crystal	symmetry	case	theory	result
hafnium indium carbide	P63/mmc	lattice parameters set to Ti2InC values	PBEsol	average DOS within approximately ±0.2 eV of the Fermi level 0.257 states/eV per atom
TiMoN	I41md	-	PBE	average DOS within approximately ±0.2 eV of the Fermi level 0.823 states/eV per atom
NiAs-type scandium monotelluride	P63/mmc	+2.4% strain applied along the [0001] axis	PBEsol	average DOS within approximately ±0.2 eV of the Fermi level 0.837 states/eV per atom; average Fermi velocity 3.307 10⁵ m/s; polarization-averaged intraband plasma energy 3.292 eV; in-plane Drude plasma frequency 3.074 eV; Drude plasma energy ħω_p along the c axis 3.690 eV; orientationally averaged ρλ figure of merit 16.33 10⁻¹⁶ Ω m²
TaVC2	P-3m1	-	revPBE	average DOS within approximately ±0.2 eV of the Fermi level 0.583 states/eV per atom; average Fermi velocity 3.299 10⁵ m/s
NbW3	Pm-3m	-	LDA	average DOS within approximately ±0.2 eV of the Fermi level 1.421 states/eV per atom; average Fermi velocity 3.545 10⁵ m/s
shandite-type Ni3Sn2S2	R-3m	-	PBEsol	average DOS within approximately ±0.2 eV of the Fermi level 0.509 states/eV per atom
TiRu	Pm-3m	lattice parameters set to HfRu values	r2SCAN	average DOS within approximately ±0.2 eV of the Fermi level 0.227 states/eV per atom; average Fermi velocity 6.210 10⁵ m/s; polarization-averaged intraband plasma energy 3.662 eV; orientationally averaged ρλ figure of merit 23.23 10⁻¹⁶ Ω m²
D022-TiGa3	I4/mmm	-	revPBE	average DOS within approximately ±0.2 eV of the Fermi level 0.353 states/eV per atom; average Fermi velocity 5.603 10⁵ m/s
ZrWN	P3m1	lattice parameters set to ZrWC values	PBEsol	average DOS within approximately ±0.2 eV of the Fermi level 0.385 states/eV per atom; average Fermi velocity 5.832 10⁵ m/s; VRH shear modulus G 106.7 GPa; aggregate Young's modulus Y (VRH) 273.7 GPa; C11 380.8 GPa; C12 82.83 GPa
Hf2ZrCN2	P3m1	-	r2SCAN	average DOS within approximately ±0.2 eV of the Fermi level 0.259 states/eV per atom; VRH shear modulus G 180.1 GPa; aggregate Young's modulus Y (VRH) 437.5 GPa; C11 493.1 GPa; C12 130.7 GPa; C13 148.6 GPa
hexagonal niobium diboride	-	-	PBE	average DOS within approximately ±0.2 eV of the Fermi level 0.355 states/eV per atom; average Fermi velocity 8.007 10⁵ m/s
palladium(II) sulfide	P63/mmc	-	PBE	average DOS within approximately ±0.2 eV of the Fermi level 0.523 states/eV per atom; average Fermi velocity 4.143 10⁵ m/s